First-principles data

revTPSS run on tetragonal YFeSi (P4/nmm) (remark: doubtful: it includes the strain energy of another functional's geometry) finished: formation enthalpy = -0.69 eV per atom
HSE06 run on TaTi3C2N2 (P4/mmm) (remark: doubtful: it includes the strain energy of another functional's geometry) finished: formation enthalpy = -1.36 eV per atom
r2SCAN run on tetragonal RuPd₂NiGe₂ (P4̄m2) finished: formation enthalpy = -0.29 eV per atom
r2SCAN run on cubic Sr₂Pd (Fm3̄m) finished: formation enthalpy = -0.43 eV per atom
HSE06 run on Sr2ZnCuAs2 (P-6m2) finished: formation enthalpy = -0.82 eV per atom
MS0 run on tetragonal AuAg₂In (P4/mmm) finished: formation enthalpy = -0.14 eV per atom
r2SCAN+D3(BJ)-ATM run on NbSi5C6 (P3m1) finished: formation enthalpy = -0.21 eV per atom
r2SCAN run on rhombohedral SrAg₂Cu (R3m) finished: formation enthalpy = -0.10 eV per atom
PBEsol run on SrCa3Cl8 (Pm-3m) finished: formation enthalpy = -2.45 eV per atom
LDA run on monoclinic Sc₃Co₆ZnIn₂ (C2/m) (remark: doubtful: it includes the strain energy of another functional's geometry) finished: formation enthalpy = -0.22 eV per atom
HSE06 run on trigonal LiCu₃SSe (P3m1) finished: formation enthalpy = -0.43 eV per atom
PBEsol run on cubic Ir₂ZnGe (Fm3̄m) finished: formation enthalpy = -0.20 eV per atom
PBEsol run on monoclinic MgCdS₂ (Pc) finished: formation enthalpy = -0.98 eV per atom
LDA run on tetragonal Sc₂ZrCu₃ (P4/mmm) finished: formation enthalpy = -0.21 eV per atom
r2SCAN run on monoclinic Ta₂Ti₄CN₂ (C2) finished: formation enthalpy = -1.11 eV per atom
MACE-MPA-0 (machine-learned potential) run on tetragonal Sr₂TiNbO₆ (I4/m) finished: formation enthalpy = -3.12 eV per atom
PBEsol run on Ru2PtNi (Pmmm) finished: formation enthalpy = 0.11 eV per atom
PBEsol run on orthorhombic GaAlAs₂ (Pmm2) finished: formation enthalpy = -0.37 eV per atom
PET-OMAD-S (machine-learned potential) run on orthorhombic Ta₃Cu (Cmmm) finished: formation enthalpy = 0.07 eV per atom
PBEsol run on HfTiZn2 (Fm-3m) finished: formation enthalpy = -0.20 eV per atom
PBEsol run on Na3AlAsP (C2/m) finished: formation enthalpy = -0.50 eV per atom
r2SCAN+rVV10 run on C40 TiSi2 (P6222) finished: formation enthalpy = -0.54 eV per atom; vs measured: TiSi2 (Fddd): formation enthalpy = -42.9 kcal/mol (298 K)
LDA run on orthorhombic In₃P₂As (Pmm2) (remark: doubtful: it includes the strain energy of another functional's geometry) finished: formation enthalpy = -0.21 eV per atom
r2SCAN+rVV10+SOC run on tetragonal LaAgSb (I4₁md) (remark: doubtful: it includes the strain energy of another functional's geometry) finished: formation enthalpy = -0.84 eV per atom